Simulation summary

α-cristobalite SiO2(101) surface with 4.9 single silanol groups per nm², band of the symmetric Si-H stretch of SiH2 bonded to I and O (one mode per cell) at the reacting site after the step O-H* + SiH2I2 → O-SiH2I* + HI, 1.6 nm² surface cell by r2SCAN+rVV10 (remark: such values missed their lab check in r2SCAN+rVV10; the product may have lower forms) -> harmonic vibrational frequency 2265 cm^-1, anharmonic wavenumber estimated from a Morse potential 2187 cm^-1, harmonic vibrational frequency upon H-to-D isotopic substitution 1619 cm^-1
clean (2 × 1) Si(001) surface, band of the scissor of AsH2 bonded to Ge (one mode per cell) at the reacting site after the step AsH3(g) → AsH2* + H* (at neighbouring atoms of two dimers in one row (bare Ge and bare Ge)), 2.4 nm² surface cell by r2SCAN+rVV10 (remark: the product may have lower forms) -> harmonic vibrational frequency 972 cm^-1, harmonic vibrational frequency upon H-to-D isotopic substitution 692 cm^-1
β-Si3N4(0001) with 6.0 OH and 6.0 NH per nm², band of the bend of NH bonded to two Si (mixed with the torsion of OH bonded to Si; bend of OH bonded to Si; the lower in wavenumber of 2 such; 9 modes per cell), 1.5 nm² cell by r2SCAN+rVV10 (remark: such values missed their lab check in r2SCAN+rVV10) -> intensity-weighted band centre (harmonic) 812 cm^-1, harmonic vibrational frequency upon H-to-D isotopic substitution 599 cm^-1
monoclinic hafnium dioxide (P2_1/c, no. 14), Sn atom occupying a Hf lattice site complexed with an interstitial N atom (Sn_{Hf}–N_{i}), charge +3, C1 symmetry, local vibrational mode: the 2nd highest of 2 by RPBE at r2SCAN's lattice (remark: its lab check passed, but had no case like this; the structure may be metastable in r2SCAN; may lie within the host's longitudinal optical band) -> harmonic frequency calculated in the 96-atom host supercell with one k-point 845 cm^-1
alpha-aluminium oxide (R-3c, no. 167), C atom occupying an Al lattice site complexed with a C atom occupying an Al lattice site (C_{Al}–C_{Al}), charge +2, Ci symmetry, local vibrational mode: the 3rd highest of 6, shared by the defect's C and C by PBEsol at r2SCAN's lattice (remark: its lab check passed, but had no case like this) -> harmonic frequency 1320 cm^-1
4H-carborundum, Cl atom occupying a C lattice site complexed with a Si-on-C antisite defect (Cl_{C}–Si_{C}), 4H polytype, charge +3, C1 symmetry, local vibrational mode: the highest of 2, in a phonon gap by RPBE at r2SCAN's lattice (remark: its lab check passed, but had no case like this) -> harmonic frequency 685 cm^-1